DFT results

r²SCAN gives CsTlPdSe₂ (Imm2) a heat of formation of -0.74 eV/atom.
r²SCAN predicts that U₂O₂Cl₅ (Cmmm) has a heat of formation of -2.54 eV/atom. Measurements on U2O2Cl5 (phase not stated) find a formation enthalpy of -2197.4 kJ/mol (single crystal, 298 K).
PET-OMat-S (machine-learned potential) gives Ti3TaAl2N2 (P-6m2) a heat of formation of -1.09 eV/atom.
HSE gives Al₃PAs₂ (P3̄m1) a heat of formation of -0.31 eV/atom.
HSE gives SrIr₃In₂ (P6/mmm) (remark: doubtful: it includes the strain energy of another functional's geometry) a heat of formation of -0.24 eV/atom.
PET-OMat-S (machine-learned potential) predicts that Ga₆NP₅ (P3m1) has a heat of formation of -0.32 eV/atom.
r²SCAN gives Ba₃SeO₆ (R3̄) a heat of formation of -2.28 eV/atom.
PET-OMat-S (machine-learned potential) predicts that MgY₂Cu₂ (P4/mbm) has a heat of formation of -0.25 eV/atom.